Computed values

[DFT (PBEsol)] 6-atom In nanocluster on adsorbate-free beta-Si3N4(0001), prior to any reaction with the substrate (remark: the same calculation in r2SCAN+rVV10 missed its lab check; the surface is metastable, as it has a lower form): energy of the heaped or upright form less the flat-lying form = 1.09 eV
[HSE06+D3(BJ)//r2SCAN+rVV10] Mn_6 on clean Si(100)-p(2×2) with buckled dimers, prior to any reaction with the substrate (remark: the same calculation in r2SCAN+rVV10 missed its lab check; an atom lies within the surface; the program warned about an electronic state; the flat form isn't level): energy of the heaped or upright form less the flat-lying form = 0.78 eV
[DFT (PBEsol)] cluster of 4 W atoms on α-cristobalite SiO2(101) terminated by 2.4 OSi(CH3)3 and 2.4 OH groups per square nanometer, prior to any reaction with the substrate (remark: the same calculation in r2SCAN+rVV10 missed its lab check; may include a change of the surface itself; an atom lies within the surface; rests on an intact structure that is metastable against reacting with the surface; the flat form isn't level): energy of the heaped or upright form less the flat-lying form = -0.34 eV